Calculated properties

HCO adsorbed on Ir(100)
functional: rev-vdW-DF2
minimum adsorbate–surface C–Ir distance: 2.07 Å
minimum adsorbate–surface O–Ir distance: 2.14 Å
d_C–H of the adsorbed species: 1.10 Å
d_C–O of the adsorbed species: 1.40 Å